Computed values

According to r2SCAN meta-GGA, the (20-1) face of Pr2IrSi2 (#12) has a surface energy of 0.78 J/m2.

At the r2SCAN+rVV10 level, Zn2ScSbO6 (#146) shows a density of 5.94 g/cm³, an energy above competing phases of 3 meV/atom and a cohesive energy of 4.99 eV/atom.

According to r2SCAN meta-GGA, RbBiO2 (#15) has an elongation of the equilibrium shape of 1.43, a flatness of the equilibrium shape of 1.54, a share of the equilibrium shape on its main form of face of 32 %, a mean surface energy of the equilibrium shape of 0.26 J/m², a formation energy of a 5 nm particle of -1.415 eV per atom and a sphericity of the equilibrium shape of 0.858.

At the r2SCAN+D4 level, La3AlC3 (Pmma) shows a density of 5.23 g/cm³, an energy above competing phases of -12 meV/atom and a states at Fermi level of 0.48 per eV per atom.

According to r2SCAN+rVV10, KNa2Sb (#225) has a density of 3.05 g/cm³, an energy above competing phases of -18 meV/atom and a cohesive energy of 2.08 eV/atom.

According to r2SCAN meta-GGA, the (0001) surface of LiGdCu2Sb2 (P-3m1) has a work function of 3.36 eV.

According to r2SCAN meta-GGA, SrCaZn (#62) has a formation energy of -0.15 eV/atom.

According to r2SCAN+rVV10, ordered ZrI1.5Cl1.5 (#38) has a density of 4.10 g/cm³, an energy above competing phases of 22 meV/atom and a cohesive energy of 4.10 eV/atom.

At the r2SCAN+rVV10 level, magnesium tin nitride (MgSnN2) (#166) shows a shear modulus of 134 GPa and a Young's modulus of 323 GPa.

According to HSE06 hybrid DFT, MgBe2Te3 (#36) has a theoretical least direct gap of 3.33 eV and a theoretical band gap with spin-orbit coupling of 2.84 eV.

According to r2SCAN meta-GGA, the point defect Al_i in InIr2O6 (#11) has a volume that one added Al atom takes up of 14.2 Å³ and a change of the cell's net moment with one Al atom added of 1.01 μB.

According to r2SCAN+rVV10, langasite-type La3Ga5ZrO14 has a shear modulus of 49 GPa and a Young's modulus of 131 GPa.

According to r2SCAN+rVV10, the neutral point defect V_Se in PdRh2Se4 (#12) has a change of the net moment by a vacancy of 0.00 μB.

At the r2SCAN+rVV10 level, Sc3Mg3In2 (#6) shows an elongation of the equilibrium shape of 1.02, a flatness of the equilibrium shape of 1.06, a share of the equilibrium shape on its main form of face of 17 %, a mean surface energy of the equilibrium shape of 1.248 J/m², a formation energy of a 5 nm particle of -0.096 eV per atom and a sphericity of the equilibrium shape of 0.96.

According to r2SCAN meta-GGA, Nb8Ni2PdSb4 (I-42m) has a volume of 18.1 Å³/atom.

According to r2SCAN meta-GGA, the (001) face of NbWB (#63) has a surface energy of 3.84 J/m2.

At the r2SCAN meta-GGA level, Y4HfN5 (#71) shows an elongation of the equilibrium shape of 1.01, a flatness of the equilibrium shape of 1.03, a mean surface energy of the equilibrium shape of 1.20 J/m², a formation energy of a 5 nm particle of -1.804 eV per atom and a sphericity of the equilibrium shape of 0.81.

At the r2SCAN+rVV10 level, the (10-14) face of InGeTe2 (#166) shows a surface energy of 0.37 J/m2.

According to r2SCAN meta-GGA, the (01-12) surface of Sb3Te2 (R-3m) has a work function of 4.28 eV.

At the r2SCAN, with faces that a learned potential relaxed and DFT didn't level, AuTi5N4 (#194) shows a formation energy of a 5 nm particle, from slabs that a learned potential relaxed and DFT didn't of -1.440 eV per atom.

At the B3LYP level, GaAl2P3 (#9) shows a magnetic moment of 0.00 μB/atom.

At the r2SCAN meta-GGA level, InGeO2 (R-3m) shows a formation energy of -1.22 eV/atom.

According to r2SCAN meta-GGA, MgZn2N2 (#164) has a volume of 10.9 Å³/atom.

At the r2SCAN meta-GGA level, stannite CuZn2InS4 (I-42m) shows an energy of the cheapest swap of two unlike atoms of 0.26 eV.